## NiAs-type PtSn (P63/mmc)
DFT-PBEsol results
remark: without LO-TO splitting
highest optical phonon frequency at Γ: 191 cm⁻¹

## TiSi<sub>2</sub>C<sub>3</sub> (P3m1)
PET-OMat-S (machine-learned potential) results
remark: without LO-TO splitting
highest optical phonon frequency at Γ: 793 cm⁻¹